Computed values

Within HISS, the O interstitial near the SiO2/4H-SiC(11-20) interface (site in a-SiO2 at 0.8 Å from interface no. 1, coordinated by 2 Si in the 0 state and by 2 Si in the -2 state) (remark: one site in one model; a metastable level in HSE06; its rebonding leaves an atom further out short of a bond; the defect moves or rebonds away from this site; its depth differs with its charge; the same calculation in HSE06 missed its lab check) is found to have a trap energy E_T − E_V for the 0/-1 transition, with E_V of 4H-SiC of 2.64 eV.